DFT results

[HSE06] strontium yttrium copper oxide (Sr₂YCu₃O₆), thin (101)-oriented layer, about 11 Å thick (on the ordered crystal's own axes), with Ag for the outermost Cu (remark: doubtful): density of states within about 0.2 eV of the Fermi level = 0.141 states/eV per atom
[PBEsol+SOC] Co₂Ni intermetallic (space group I4₁/amd, tetragonal), (001) slab, 5.2 Å film: work function = 4.83 eV
[HISS] TiSn₃S₂Se₆ (space group P3m1, trigonal): calculated widest gap near the Fermi level = 1.067 eV, calculated gap between filled and empty levels = 1.067 eV
[PBEsol] hafnium nickel aluminum antimonide (Hf₂Ni₂AlSb) (space group Fdd2, orthorhombic), substitutional Sc on the Hf site, 1 in 8: substitution energy = 0.20 eV
[HSE06] Na₂GeSe₃ (space group P2₁/c, monoclinic), substitutional S on the Se site (site 2 of 3), 1 in 12: lattice constant a = 7.180 Å, lattice constant b = 16.28 Å, lattice constant c = 6.082 Å, mean distance from the doped site to its nearest neighbour = 2.177 Å, change in volume per atom = -0.788 %
[vdW-DF3-opt2] SrScAgSeTe₂ (space group Cmcm, orthorhombic), (010) slab, 14.1 Å film: electron affinity = 2.85 eV
[LDA] gold aluminum sulfide (AuAlS₂) (space group P2/c, monoclinic), (110) slab, 15.7 Å film: ionization energy = 6.19 eV
[r2SCAN] W₂Mo₅ intermetallic (space group I4/mmm, tetragonal), neutral Mo monovacancy (next to 4 Mo and 4 W), 35-atom cell: mean outward shift of the defect site's first shell of neighbours = -0.019 Å, largest shift of a host atom = 0.030 Å
[HISS] AuCu₂ intermetallic (space group I4₁/amd, tetragonal): calculated band gap = 0.00 eV
[SevenNet-l3i5 (machine-learned potential)] hafnium niobium carbide (Hf₂Nb₃C₅) (space group C2/m, monoclinic), substitutional Ti on the Nb site (site 1 of 2), 1 in 9: substitution energy = -0.61 eV
[PBEsol] copper cadmium indium selenide (Cu₂CdIn₂Se₅) (space group Cm, monoclinic), (010) slab, 8.3 Å film: ionization energy = 4.96 eV
[r2SCAN] rubidium lead bromide (RbPb₂Br₅) (space group Fmmm, orthorhombic), substitutional In on the Pb site, 1 in 8: net spin moment of the cell = 1 μB, largest spin moment on one atom = 0.345 μB
[PET-OMat-S (machine-learned potential)] SrAg₂Al₃ intermetallic (space group P6/mmm, hexagonal), neutral Al monovacancy, 36-atom cell, from the pure elements: formation energy = 0.89 eV
[PBEsol] Y₈FeGa₂ intermetallic (space group C2/m, monoclinic), (110) slab, 14.3 Å film: work function = 3.24 eV
[SevenNet-0 (machine-learned potential)] YHfNi₂Al₄ intermetallic (space group Amm2, orthorhombic), neutral Y monovacancy, 32-atom cell, from the pure elements: formation energy = 2.44 eV
[r2SCAN+rVV10] chromium carbide (Cr₂₃C₆) (space group Fm-3m, cubic), substitutional Li on the Cr site (12-fold site), 1 in 23: substitution energy = -0.31 eV
[PBEsol] Cu2ZnSiO4 (space group C2/m), (010) surface, 7.0 Å film: electron affinity = 3.99 eV
[HSE06] lanthanum cobalt platinum germanide (La₂CoPtGe₄) (space group Amm2, orthorhombic), (010) slab, 6.4 Å film: calculated band gap = 0.00 eV
[r2SCAN+D3(BJ)-ATM] barium lanthanum aluminum oxide (BaLaAl₂O₆) (space group Fm-3m, cubic): density of states within about 0.4 eV of the Fermi level = 0.623 states/eV per atom
[PBEsol] hafnium niobium tungsten carbide (HfNbWC₃) (space group P3m1, trigonal), (11-20) slab, 9.5 Å film: calculated band gap = 0.00 eV
[r2SCAN] Sr5Ca3Ni4 (space group P1): density = 3.239 g/cm³, mean distance to the nearest neighbour = 2.743 Å, lattice constant a = 7.625 Å, lattice constant b = 7.627 Å, lattice constant c = 8.121 Å, mean distance from Ca to its 3 nearest neighbours = 2.944 Å
[r2SCAN] Ta₂CS₂, freestanding sheet: lattice constant a = 3.284 Å, height between the outermost atoms = 5.570 Å
[vdW-DF2] Ir2RhPt12 (space group I4/m): volume = 17.0 Å³ per atom
[rVV10] TaSn₄S₆Se₄ (space group P3m1, trigonal), substitutional Sb on the Sn site (site 2 of 4), 1 in 12: substitution energy = 0.89 eV